monoclinic BiSb₃Se₆ [P2₁/m] by PBEsol -> volume 27 Å³ per atom
Sc4Ni2GaGe4 [C2/m] by SevenNet-0 (machine-learned potential) -> volume 17 Å³ per atom